DFT results

LaTlTe$_{4}$(001) [P4/nbm, No. 125] by r2SCAN → surface energy σ 0.1 J/m2
Co$_{3}$Fe$_{2}$Ge(10$\bar{1}$3) [P$\bar{3}$m1, No. 164] by RPBE → surface energy σ 1.7 J/m2
Pt$_{2}$PdMg$_{8}$(001) [Immm, No. 71] by r2SCAN → surface energy σ 1.0 J/m2
W$_{2}$V$_{2}$TaSi$_{10}$(114) [I4/mmm, No. 139] by r2SCAN → surface energy σ 2.4 J/m2
CuAlSnS4 [P4122], (111) surface by r2SCAN+rVV10 (remark: may be polar) → surface energy σ 0.8 J/m2
Rh$_{3}$Zr$_{2}$Sr(001) [P4/mmm, No. 123] by r2SCAN → surface energy σ 0.6 J/m2
CuCoZr$_{4}$(100) [P4/mcc, No. 124] by r2SCAN → surface energy σ 1.6 J/m2
Rh$_{5}$Y(11$\bar{2}$1) [P6/mmm, No. 191] by r2SCAN → surface energy σ 1.9 J/m2
Sn$_{3}$SrTe$_{4}$(001) [P4/mmm, No. 123] by r2SCAN+rVV10 → surface energy σ 0.3 J/m2
WSi15C16 [Cm], (021) surface by r2SCAN → surface energy σ 2.6 J/m2
CrVGeC(10$\bar{1}$1) [P$\bar{3}$m1, No. 164], spin-restricted by PBEsol → surface energy σ 2.0 J/m2
Zr$_{5}$HfN$_{5}$(20$\bar{1}$) [C2/m, No. 12] by r2SCAN → surface energy σ 1.6 J/m2